Computed values

GAM predicts that Ta2GaC [R3m, #160] has a volume per atom of 14 A^3/atom.
rVV10 predicts that Hf4TiS6Se4 [P3m1] has a volume per atom of 23 A^3/atom.
PET-OMat-S (machine-learned potential) predicts that ScPdCu3Ni [R3m, #160] has a volume per atom of 14 A^3/atom.
DFT (LDA) gives MgCd3SeS3 [Amm2, #38] a volume per atom of 24 A^3/atom.